Computed values

When amorphous Se55Sb40S5 is calculated with DFT (r2SCAN) (remark: a learned potential made the glass), the dielectric constant κ (static) is 29.9.
We ran DFT (r2SCAN) on amorphous B38H24N38 (mass density 3.210 g cm⁻³) (remark: a learned potential made the glass) and found that its dielectric constant κ (static) is 7.92.
We ran DFT (r2SCAN) on amorphous Si40Te39Ge21 (remark: a learned potential made the glass) and found that its dielectric constant κ (static) is 16.5.
When amorphous In2O3-MgO (molar ratio 81.8:18.2) is calculated with DFT (r2SCAN) (remark: a learned potential made the glass), the dielectric constant κ (static) is 15.2.
We ran DFT (r2SCAN) on amorphous SiO2–La2O3 (79.5 mol% SiO2, 20.5 mol% La2O3) (remark: a learned potential made the glass) and found that its dielectric constant κ (static) is 9.75.
When amorphous TiO2–Ta2O5–ZrO2 (58.8 mol% TiO2, 17.6 mol% Ta2O5, 23.5 mol% ZrO2) is calculated with DFT (r2SCAN) (remark: a learned potential made the glass), the dielectric constant κ (static) is 24.7.
We ran DFT (r2SCAN) on amorphous Te45S35Ge20 (remark: a learned potential made the glass) and found that its dielectric constant κ (static) is 16.2.
When amorphous Al0.5Si0.5O0.91N0.56 is calculated with DFT (r2SCAN) (remark: a learned potential made the glass), the dielectric constant κ (static) is 7.49.
When amorphous H44C36O10Si10 (mass density 2.088 g cm⁻³) is calculated with DFT (r2SCAN) (remark: a learned potential made the glass), the dielectric constant κ (static) is 4.60.
When amorphous Si57La30Mg13 oxynitride with 55% N is calculated with DFT (r2SCAN) (remark: a learned potential made the glass), the dielectric constant κ (static) is 15.3.